First-principles data

Calculations on a Ta_Zr center (next to 3 S and 3 Se) in a sheet of S3 Se3 Ti1 Zr2 (1 in 6) with r²SCAN+rVV10 yield a net magnetic moment of the simulation cell (spin only) of 1 μ_B and a largest on-site spin moment of 0.206 μ_B.

With r²SCAN+D4, we obtain for C substituting for N in Ga3AlN3P (space group R3m) (1 in 12) a net magnetic moment of the simulation cell (spin only) of 1 μ_B and a largest on-site spin moment of 0.375 μ_B.

With rVV10, we obtain for a Mn_Au center (site 2 of 2) in monoclinic Au3 O6 Tl1 (space group C2/m) (1 in 9) a net magnetic moment of the simulation cell (spin only) of 4 μ_B and a largest on-site spin moment of 3.133 μ_B.

With v2-sregTM, we obtain for a V_In^{0} center in monoclinic I1 In1 Te1 (space group C2/m) (36-atom cell) a net magnetic moment of the simulation cell (spin only) of 1.093 μ_B and a largest on-site spin moment of 0.293 μ_B.